DFT results

According to HSE, Cd2 Mg3 Te6 Zn1 (space group P1) (remark: doubtful: it includes the strain energy of another functional's geometry) has a ΔH_mix relative to CdZn2Te3 (Cc) and CdMg2Te3 (Cc) of 3.502 meV atom⁻¹.